Computed values

We ran PBEsol on rhombohedral Sr2RuGa (R3m) (under 4.5 GPa pressure) (remark: without LO-TO splitting) and found that its highest optical phonon frequency at Γ is 269 cm^-1. We ran CHGNet 0.3.0 (machine-learned potential) on Cu3Au-type Mn3Ge (remark: without LO-TO splitting) and found that its highest optical phonon frequency at Γ is 166 cm^-1. When orthorhombic Ge3SiO8 (Pmmm) is calculated with PBEsol (remark: without LO-TO splitting), the highest optical phonon frequency at Γ is 859 cm^-1. When cubic TiCrNiAl (F-43m) is calculated with PBEsol (remark: without LO-TO splitting), the highest optical phonon frequency at Γ is 334 cm^-1. When orthorhombic CoNi3Cu2Sn2 (Fmmm) (under 1.5 GPa pressure) is calculated with SevenNet-0 (machine-learned potential) (remark: without LO-TO splitting), the highest optical phonon frequency at Γ is 252 cm^-1. When trigonal InGa3P3As (P3m1) is calculated with r²SCAN (remark: without LO-TO splitting), the highest optical phonon frequency at Γ is 379 cm^-1. We ran r²SCAN on orthorhombic B2Al2N3As (Cmm2) (remark: without LO-TO splitting) and found that its highest optical phonon frequency at Γ is 893 cm^-1. We ran PET-MAD-S 1.6 (machine-learned potential) on tetragonal ZrZnGa2 (P4/mmm) (under 1.5 GPa pressure) (remark: without LO-TO splitting) and found that its highest optical phonon frequency at Γ is 236 cm^-1. We ran PBEsol on tetragonal LaAg2Al2 (I4/mmm) (ε_biax = -1.5% in the (110) plane) (remark: without LO-TO splitting) and found that its highest optical phonon frequency at Γ is 357 cm^-1. We ran r²SCAN on B19 MoIr (remark: without LO-TO splitting) and found that its highest optical phonon frequency at Γ is 222 cm^-1. We ran r²SCAN on rhombohedral K2TlAsCl6 (R3) (remark: without LO-TO splitting) and found that its highest optical phonon frequency at Γ is 257 cm^-1. When tetragonal CaZn3In (I4mm) (keeping the BaZn3In lattice) is calculated with PBEsol (remark: without LO-TO splitting), the highest optical phonon frequency at Γ is 159 cm^-1. We ran rVV10 on trigonal MnSnTaS6 (P3m1) (remark: without LO-TO splitting) and found that its highest optical phonon frequency at Γ is 363 cm^-1. When hexagonal Pd2Ge (P-62m) is calculated with HSE12s (remark: without LO-TO splitting), the highest optical phonon frequency at Γ is 241 cm^-1. When tetragonal In4NPAs2 (P-42m) is calculated with GFN1-xTB (tight binding) (remark: without LO-TO splitting), the highest optical phonon frequency at Γ is 376 cm^-1. When tetragonal Cs2KMoBrF5 (I4mm) (ε_biax = +3% in the (001) plane) is calculated with HSE06 (remark: without LO-TO splitting), the highest optical phonon frequency at Γ is 475 cm^-1.